In2BaTeSe3 [No. 5], (100) plane strained biaxially by -3%, remaining dimensions unchanged by DFT-PBEsol (remark: without LO-TO splitting) -> maximum zone-center phonon frequency (no LO-TO splitting) 231 1/cm